{"formula": "ditantalum carbide", "sg": "P-3m1", "case": "boron interstitial migration, at the highest saddle for diffusion within the (001) plane, B next to 2 Ta", "xc": "r²SCAN", "minimum B-Ta distance [Å]": 1.96, "shortest distance from B to any Ta site of the undistorted host lattice [Å]": 1.51, "site-to-site distance d for the B jump [Å]": 3.11}